Computed values

compound; symmetry; case; functional; average volume per atom [Å³/atom]
Mg2CdO3; P-3m1; at 4 GPa; LDA; 10